* In2NiY6 in No. 189, Lu atom occupying an Y lattice site (14-fold site), 1 out of 18: GGA-PBEsol substitution energy 0.01 eV
* InAu2SbBi2 in Cm: HSE density of states within about 0.4 eV of the Fermi level 0.347 states/eV per atom
* Co2Fe5Ni5 in No. 12: EAM (force field) elastic Debye temperature 368.8 K
* reidite (O4SiZr) in No. 88, K atom occupying a Zr lattice site, 1 out of 4: PET-OMat-S (machine-learned potential) substitution energy 11.98 eV
* NbMoSeTe3 in P3m1, Ta substituting for Nb, 1 in 4: HSE12 net spin moment of the cell 1.994 μB, largest spin moment on one atom 0.524 μB
* InNi5Te in No. 123, neutral Te monovacancy, supercell size: 28 atoms, reference: pure elements: GGA-PBEsol formation energy 3.42 eV
* AsAuSe in No. 29: HSE06+D3 (remark: doubtful: two programs disagree under rev-vdW-DF2) lattice constant c 8.119 Å
* CoPtW2 in No. 139, (100) face, 7.5 Å thick: r²SCAN+rVV10 surface energy 3.59 J/m²